Simulation summary

Compound  Symmetry  Theory  Remark  E − E(P2/m) [meV atom⁻¹]
bismuth antimonide  Fm-3m, #225  PBE  doubtful: it includes the strain energy of another functional's geometry  32.80
YScO3  Pnma  SevenNet-0 (machine-learned potential)  -  -96.08
ordered In$_{0.75}$Ga$_{0.25}$N  P3m1, #156  PBE  doubtful: it includes the strain energy of another functional's geometry  -285.7
TaW  Cmmm, #65  PBEsol  doubtful: it includes the strain energy of another functional's geometry  -11.90
TiNbN$_{2}$  I4$_{1}$/amd, #141  PBEsol  doubtful: it includes the strain energy of another functional's geometry  5.02
CaTi2S4  Fd-3m  PET-OMat-S (machine-learned potential)  -  150.2